Crystal	Case	Functional	Remark	Result
gas-phase proton-transfer reaction ReCl5 + HCOOH → Re(HCOO)Cl4 + HCl	-	ωB97M-V//ωB97X-D3(BJ)	this method missed its lab check on transition metals' reaction enthalpies; strong spin-orbit coupling is left out	reaction enthalpy at 298 K -6.4 kJ/mol; Gibbs energy of reaction at 100 °C and 1 bar 3.4 kJ/mol; Gibbs energy of reaction at 200 °C and 1 bar 5.9 kJ/mol; Gibbs energy of reaction at 300 °C and 1 bar 8.3 kJ/mol; Gibbs energy of reaction at 400 °C and 1 bar 10.6 kJ/mol
α-Al2O3	Tc_Al center, charge +3, spin 1/2, about C1 symmetry	PBEsol on HSE06 geometries	-	net spin on all the Al atoms 0.03 electrons; net spin on all the O atoms 0.29 electrons; net spin on all the Tc atoms 0.68 electrons
a-In2O3	In atom (with a share of the trapped electrons; neighbours O at 2.15, 2.24, 2.24 and 2.34 Å; nearest metal In at 3.10 Å; 3.28 Å from the defect) at interstitial H (charge -1; as a hydroxyl; nearest metals In at 2.5 Å, In at 2.6 Å, In at 2.6 Å, In at 2.7 Å and In at 3.0 Å)	r²SCAN	not checked against measurements; a learned potential made the glass; it may ionize in a larger cell; metals trap two of the electrons, and in HSE06 such forms are almost never as stable as charge +1; includes a lasting rearrangement of the glass; without the cell's charged background, about 0.2 eV higher per unit of positive charge; with the core hole its sign may differ	initial-state In 1s binding-energy shift (relative to its element's mean in the defect-free film) 0.42 eV; initial-state In 1s binding-energy shift (relative to the same atom without the defect) 0.18 eV
the reaction AlH2(N(CH3)2)* → AlH2* + N(CH3)2* on Al/Cu-terminated θ-CuAl2(101)	-	optB88-vdW//rev-vdW-DF2	this method puts whole depositions too far uphill	reaction energy (each species adsorbed separately) 0.41 eV